compound & space group & system & method & remark & result \\
\hline
AlB2-type ScB2 & - & Ca incorporated on the Sc sublattice, site fraction 1/8 & r2SCAN+D3(BJ)-ATM & - & average DOS within approximately ±0.4 eV of the Fermi level 0.270 states/eV per atom \\
GaInNAs & Cm, #8 & - & r2SCAN+rVV10 & - & average DOS within approximately ±0.4 eV of the Fermi level 0.109 states/eV per atom \\
Ga2AuPt & P-3m1, #164 & Si incorporated on the Ga sublattice, 5.56% Si-doped & r2SCAN & - & average DOS within approximately ±0.4 eV of the Fermi level 0.344 states/eV per atom \\
GeSi8C & R3m & Ga substituting for Si (site 1 of 8), 1 in 32 & HSE06 & - & average DOS within approximately ±0.4 eV of the Fermi level 0.070 states/eV per atom \\
Sb3Se2 & R-3m & S substituting for Se, 1 in 14 & HSE06+D3(BJ) & - & average DOS within approximately ±0.4 eV of the Fermi level 0.425 states/eV per atom \\
ZrSc12Mg3 & P4/mmm, #123 & - & optB88-vdW & - & average DOS within approximately ±0.4 eV of the Fermi level 1.643 states/eV per atom \\
Mo7Ag & C2/m & Li substituting for Ag, 1 in 4 & PBEsol & - & average DOS within approximately ±0.4 eV of the Fermi level 0.723 states/eV per atom \\
RhAg2Cl6 & R-3, #148 & - & r2SCAN+rVV10 & - & average DOS within approximately ±0.4 eV of the Fermi level 0.882 states/eV per atom \\
Al6CuAg & Fm-3m, #225 & neutral Cu-site vacancy, 32-atom host supercell & TM & doubtful & average DOS within approximately ±0.4 eV of the Fermi level 0.396 states/eV per atom \\
SnCd2GeAs4 & I-42m, #121 & neutral Sn-site vacancy, 32-atom host supercell & PBEsol & - & average DOS within approximately ±0.4 eV of the Fermi level 0.371 states/eV per atom \\
SnRh2BaAs & I4mm, #107 & Sb incorporated on the As sublattice, site fraction 1/5 & optB88-vdW & - & average DOS within approximately ±0.4 eV of the Fermi level 0.515 states/eV per atom \\
ZnSc6Sb2 & P-62m, #189 & Hf incorporated on the Sc sublattice (12-fold site), 16.7% Hf-doped & HSE06 & - & average DOS within approximately ±0.4 eV of the Fermi level 0.773 states/eV per atom \\
TiAl3-type InPd3 & I4/mmm, #139 & - & r2SCAN+SOC & - & average DOS within approximately ±0.4 eV of the Fermi level 0.486 states/eV per atom \\
Zr4CoAg3 & P4/mmm & - & r2SCAN & - & average DOS within approximately ±0.4 eV of the Fermi level 0.931 states/eV per atom; spin polarization near E_F 9.38 %; maximum local spin moment 1.452 Bohr magnetons \\
Ca5GaGe2 & I4/mcm & neutral Ge-on-Ga antisite, 32-atom cell & r2SCAN & doubtful: the average over energy may be far from the value at the Fermi level itself, and can even change the other way & average DOS within approximately ±0.4 eV of the Fermi level 0.542 states/eV per atom \\
Al3Ag4 & R3m, #160 & - & HSE12s & doubtful & average DOS within approximately ±0.4 eV of the Fermi level 0.216 states/eV per atom \\